compound	symmetry	case	method	remark	result
WNi2Al	Fm-3m	at 8 GPa	DFT-PBEsol	-	lowest zone-center optical phonon frequency (negative if imaginary) 169.7 cm⁻¹
hexagonal HgO	P3121	-	DFT (LDA)	doubtful: it includes the strain energy of another functional's geometry	energy relative to the Pnma phase 2.85 meV atom⁻¹
ZrWN2	P-6m2	-	DFT-PBE	-	average volume per atom 11 Å³/atom
Sr2MgPb2O7	P-421m	-	SevenNet-0 (machine-learned potential)	-	enthalpy of formation -1.8 eV/atom